DFT results

MgNiC$_{2}$O$_{6}$ in R-3 was studied in LAK, where its magnetic moment equals 0.20 μB/atom. CsK2RhO2 in I4/mmm (+1% biaxial strain in the (001) plane) was studied in HSE, where its magnetic moment equals 0.33 μB/atom.